Simulation summary

substitutional Cl on the O site in amorphous Ga-Zn-O (Ga:Zn = 5:1) (site: O, original bonds: O–Ga 1.85 Å, O–Ga 1.85 Å, O–Ga 1.89 Å) was studied in r2SCAN meta-GGA (remark: a learned potential made the glass; not checked against measurements; one site in one model; a lower form of another sort isn't counted), where its V_O filling energy per ½Cl2 (charge 0 vacant, +1 occupied, εF at the CBM, negative if energy is released) equals -0.59 eV and its V_O filling energy per ½Cl2 (charge +2 vacant, +1 occupied, εF at the CBM, negative if energy is released) equals -0.44 eV.
Cl_O in amorphous In-Ga-Zn-O (In:Ga:Zn = 3:2:1) (mean value over the sites) was studied in HSE06 (relaxed in HSE06) (remark: a learned potential made the glass; not checked against measurements), where its V_O filling energy per ½Cl2 (charge +2 vacant, +1 occupied, εF at the CBM, negative if energy is released) equals -1.98 eV.